Simulation summary

Task: estimate the GGA-PBEsol result for Ga substituting for Si (GaSi) (next to 3 C and 1 Si) in Ge$_2$SiC in R3m (12.5% Ga doping).
Answer: density of electronic states g(E) within roughly 0.4 eV on either side of the Fermi level 0.150 states/eV per atom

Task: estimate the r²SCAN result for a neutral Sr-on-In antisite (SrIn) in SrMgIn$_2$Al in I-4m2 (calculated in a cell of 25 atoms).
Answer: density of electronic states g(E) within roughly 0.4 eV on either side of the Fermi level 0.318 states/eV per atom

Q: What does optB88-vdW give for a neutral Si monovacancy (VSi) (site 6 of 8) in Pt$_5$Ni$_3$Si$_8$ in Pm (calculated in a cell of 32 atoms)?
A: The density of electronic states g(E) within roughly 0.4 eV on either side of the Fermi level is 0.269 states/eV per atom.

Q: What does GGA-PBEsol give for Mo substituting for W (10-fold site) in WAl4 in Cm (1 in 6)?
A: The density of electronic states g(E) within roughly 0.4 eV on either side of the Fermi level is 0.338 states/eV per atom.